transition-state theory on r2SCAN+rVV10 (no better than guessing on published processes) gives the initial uptake of MoF6 with no inhibitor on bare WC(0001), ending in W versus amorphous Si3N4 with 4.3 NH2 and 4.3 NH per nm² (precursor pressure of 10 Pa) (remark: this method missed its lab check on sticking probabilities; first steps on ideal surfaces, not a film's selectivity; one patch of a glass that a learned potential made; the slab has a lower form; this approach missed its lab check on selectivity; uptake on WC(0001) may be too high) a log10(rate on WC(0001) / rate on Si3N4) at 250 °C of 0.2, a log10(rate on WC(0001) / rate on Si3N4) at 400 °C of 1.0 and a log10(rate on WC(0001) / rate on Si3N4) at 550 °C of 1.7.